Calculated properties

Crystal	Symmetry	Case	Method	Hole mass (harmonic mean over directions) [m_e]
orthorhombic Ga₄AlAs₃Sb₂	Imm2, #44	pressurized to 2 GPa	HLE16	0.118